Computed values

Y4PtSe2S in P2/m, neutral S vacancy, 32-atom cell by vdW-DF2 => near-Fermi-level density of states (DOS, window half-width ≈ 0.4 eV) 0.648 states/eV per atom
Cs3Au2Br (cesium gold bromide) in P4/mmm, tetragonal, (110)-oriented surface, 8.9 Å film by r²SCAN => surface energy per unit area 0.18 J m-2
Bi4P4Te3S in Pm, monoclinic by HSE06 (remark: doubtful: it includes the strain energy of another functional's geometry) => enthalpy of formation 0.07 eV/atom
SrPt2B (strontium platinum boride) in P3_212, trigonal, Al incorporated on the B sublattice, 1 in 9 by mBEEF (remark: doubtful: it includes the strain energy of another functional's geometry) => substitutional energy -0.86 eV
spinel CdCr2S4, P incorporated on the S sublattice, 12.5% P by r²SCAN => lattice parameter along the a axis 10.28 Å, average distance from the impurity site to the 4 nearest atoms 2.427 Å, ΔV/V (per-atom volumes) -0.031 %
AuInSb (gold indium antimonide) in P3m1, trigonal, (11-20)-oriented surface, 12.2 Å film by r2SCAN+SOC => near-Fermi-level density of states (DOS, window half-width ≈ 0.2 eV) 0.459 states/eV per atom
TaCrGe (tantalum chromium germanide), thin film exposing the (10-10) face, about 12 Å thick (on the ordered crystal's own axes), with Zr for the outermost Ta by PBEsol+DMFT => maximum PM-phase persistent d-shell moment 2.225 μB, largest equal-time local magnetic moment of any d shell 2.882 μB
Zr3GeO8 in I-42m, tetragonal, Se incorporated on the Ge sublattice, 1 in 4 by GGA-PBEsol => calculated largest E_g near the Fermi energy 3.082 eV, calculated energy separation between the highest filled and lowest empty states 3.082 eV
rock-salt SrO in Fm-3m, cubic, Se incorporated on the O sublattice, 1 in 16 by DD-r2SCANH => calculated largest E_g near the Fermi energy 5.401 eV, calculated energy separation between the highest filled and lowest empty states 5.401 eV; vs lab value: undoped SrO (Fm-3m): band gap = 5.8 eV
Ba2MgF6 (barium magnesium fluoride) in P-3m1, trigonal by GGA-PBEsol => lowest optical-branch frequency at the BZ center (negative for an imaginary mode) -52.06 cm⁻¹
GaAl3Sb4 (gallium aluminum antimonide) in Amm2, orthorhombic, Se incorporated on the Sb sublattice (next to 4 Al), 1 in 16 by WC (remark: doubtful: it includes the strain energy of another functional's geometry) => substitutional energy -0.16 eV
HfTi3C2N2 in R3m, (11-20) surface, 7.7 Å film by HSE06 (remark: doubtful: it includes the strain energy of another functional's geometry) => surface energy per unit area 3.27 J m-2
Cd5ZnS5Se in Cm, monoclinic, neutral antisite Se on the S sublattice (site 4 of 5), 36-atom cell, from the pure elements by GGA-PBEsol => E_f 0.16 eV
CuSnO3 in Pmma by r2SCAN+rVV10 => near-Fermi-level density of states (DOS, window half-width ≈ 0.4 eV) 0.239 states/eV per atom, spin polarisation in the vicinity of the Fermi level -93.15 %, maximum local spin moment 0.675 μB
La-Pt-Au compound LaPt4Au8 in I4/mmm, tetragonal by MACE-MPA-0 (machine-learned potential) => enthalpy of formation -0.28 eV/atom
Sc2Ti2Sn2N in I4/mmm, (001) surface, 14.7 Å film by r²SCAN => surface energy per unit area 0.73 J m-2
W6Si3C2N in P2 by LAK => near-Fermi-level density of states (DOS, window half-width ≈ 0.4 eV) 0.420 states/eV per atom
Ca4InSb in P4/mmm, (101) surface, 17.2 Å film by GGA-PBEsol => surface energy per unit area 0.48 J m-2
WC-type WN, Bi incorporated on the W sublattice, 1 in 18 by HSE06 => near-Fermi-level density of states (DOS, window half-width ≈ 0.4 eV) 0.287 states/eV per atom
Ni-Al compound NiAl in I4_1/amd, tetragonal, Zn incorporated on the Al sublattice, 1 in 18 by GGA-PBEsol => near-Fermi-level density of states (DOS, window half-width ≈ 0.4 eV) 0.299 states/eV per atom
Al4SeS3Cl4 in P3m1, trigonal by rev-vdW-DF2 => directionally averaged hole effective mass (harmonic mean) 1.259 m_0, Hill shear modulus 14.27 GPa, Hill-averaged Young's modulus 36.29 GPa, C11 83.55 GPa, C12 25.08 GPa, C13 6.28 GPa
YFe4Ge2 (yttrium iron germanide) in P4_2/mnm, tetragonal, (100)-oriented surface, 10.7 Å film by GGA-PBEsol => calculated E_g 0.00 eV
TaMoS4 in Pmma, sheet, 2 layers by rVV10 => work function 6.11 eV
BaLaPd2Sb2 (barium lanthanum palladium antimonide) in P-3m1, trigonal, (11-20)-oriented surface, 6.8 Å film by HSE06 (remark: doubtful: it includes the strain energy of another functional's geometry) => surface energy per unit area 0.95 J m-2
Y8Ge3SbTe4 in R-3m, neutral N interstitial, 32-atom cell by GGA-PBEsol => near-Fermi-level density of states (DOS, window half-width ≈ 0.4 eV) 0.207 states/eV per atom
HfSi2 in C2/c, Be substituting for Si (next to 4 Hf and 4 Si), 1 in 20 by PET-OMat-S (machine-learned potential) => substitutional energy 0.68 eV
SrPdAuAs2 in P4/nmm by PET-MAD-S 1.6 (machine-learned potential) (remark: without LO-TO splitting) => maximum zone-center phonon frequency (no LO-TO splitting) 196 cm⁻¹
AlPSe3 in R3 by HSE06+D3(BJ) => calculated direct band gap 1.688 eV, directionally averaged hole effective mass (harmonic mean) 0.534 m_0
WFeIr2 in I4/mmm, (100) surface, 3.8 Å film by GGA-PBEsol => calculated E_g 0.00 eV
AsPSe3 in C2/m, monoclinic by r2SCAN+D3(BJ) => electron effective mass m* 0.17 m_0
Sr-Ca-Au-Zn compound SrCaAu2Zn2 in P-3m1, trigonal, (11-20)-oriented surface, 6.8 Å film by LDA => calculated E_g 0.00 eV
Co3AuSb12 (cobalt gold antimonide) in R-3, rhombohedral, neutral antisite Au on the Sb sublattice (next to 2 Co), 32-atom cell, from the pure elements by MACE-MPA-0 (machine-learned potential) => E_f 1.02 eV